DFT results

GGA-PBEsol run on NbHf2Sb (P4/mmm) finished: density of states within about 0.2 eV of the Fermi level = 0.622 states/eV per atom, mean Fermi velocity = 4.311 10⁵ m/s
r²SCAN run on Hg6Se4TeS (Cm) finished: calculated band gap = 0.00 eV
GGA-PBEsol run on Al4AgNi2Co (P4/mmm) finished: lowest optical phonon at the zone centre (negative if imaginary) = 117.0 cm⁻¹, resistivity from phonons at 300 K (in the basal plane) = 11.11 μΩ cm, resistivity from phonons at 300 K (along c) = 12.38 μΩ cm, electron-phonon coupling constant λ = 0.385, electrons' mean free path at 300 K = 10.89 nm
BLYP run on GaAl2B2N5 (R3m) (remark: doubtful: it includes the strain energy of another functional's geometry) finished: formation energy = -0.78 eV/atom
r²SCAN run on Co2Mn2YLaP4 (C222) finished: density of states within about 0.2 eV of the Fermi level = 0.511 states/eV per atom
GGA-PBEsol run on SnCdLi2Br6 (R3), biaxially strained by -1.5% in the (10-10) plane finished: lowest optical phonon at the zone centre (negative if imaginary) = 51.64 cm⁻¹
r²SCAN run on Pt3WMg2 (P4/mmm) finished: formation energy = -0.64 eV/atom
optB86b-vdW run on RuPt2RhAl2 (P-4m2) finished: formation energy = -0.13 eV/atom
r²SCAN run on RuSc2Mg (P4/mmm), same cell size and shape as MgSc2Zr finished: mean distance to the nearest neighbour = 2.910 Å, mean distance from the Ru site to its 12 nearest neighbours = 2.951 Å
HSE06 run on ZnAg2SiSSe3 (Cm), biaxially strained by -2.4% in the (100) plane finished: lattice constant a = 7.791 Å, lattice constant b = 7.672 Å, lattice constant c = 7.108 Å, density = 5.240 g/cm³, mean distance to the nearest neighbour = 2.319 Å, shortest distance from Se to its first shell of neighbours = 2.273 Å
GGA-PBEsol run on Al2InSc3N6 (P-3m1) (remark: without LO-TO splitting) finished: highest zone-center phonon = 712 cm-1
PET-OMat-S (machine-learned potential) run on PbCdRhIr (F-43m), same cell size and shape as IrRhCdGa finished: lowest optical phonon at the zone centre (negative if imaginary) = 147.7 cm⁻¹
HSE12s run on ZnPtHfMg (F-43m) finished: elastic constant C44 = 80.16 GPa, Poisson's ratio (Hill average) = 0.323, longitudinal speed of sound in a polycrystal = 4.188 km/s, transverse speed of sound in a polycrystal = 2.143 km/s, elastic Debye temperature = 277.9 K
optB88-vdW run on MoPt2Ag (P4/mmm) (remark: doubtful: it includes the strain energy of another functional's geometry) finished: formation energy = -0.21 eV/atom
r²SCAN+D3(BJ) run on In4Si3GeO14 (P1) finished: electron effective mass = 0.35 m_e
HSE06 run on Al3Ga2P4As (Imm2) finished: volume = 20.9 Å³/atom
LDA run on InNaCs2H6 (Fm-3m) finished: formation energy = -0.27 eV/atom
HSE06 run on Cu2SiSe3 (Imm2), on the lattice of Cu2SiS3 finished: calculated smallest direct gap = 0.756 eV
LDA run on RbK3AuICl2 (Pm) (remark: doubtful: it includes the strain energy of another functional's geometry) finished: energy of mixing from Rb4AuICl2 and K4AuICl2 in the P2/m structure = 4.749 meV/atom
PET-OMAD-S (machine-learned potential) run on ordered Mg0.75Zn0.25Se (R-3m) finished: elastic constant C44 = 38.34 GPa, Poisson's ratio (Hill average) = 0.263, longitudinal speed of sound in a polycrystal = 4.939 km/s, transverse speed of sound in a polycrystal = 2.801 km/s, elastic Debye temperature = 343.1 K
MVS run on Al4GaSb3As2 (R3m) finished: hole mass (harmonic mean over directions) = 0.291 m_e
vdW-DF-cx run on As4Se3 (R-3m), at 6 GPa finished: volume = 20.3 Å³/atom
PET-OMat-S (machine-learned potential) run on Al5Mn (P-62m), biaxially strained by +1% in the (0001) plane finished: lowest optical phonon at the zone centre (negative if imaginary) = 129.4 cm⁻¹
revTPSS run on LiSnP (P63mc) finished: density of states within about 0.2 eV of the Fermi level = 0.303 states/eV per atom